First-principles data

Compound & Space group & System & Theory & Surface formation energy [J/m2] \\
\hline
Ca3In2N3 & I4/mmm, No. 139 & (112) face & r2SCAN & 0.66 \\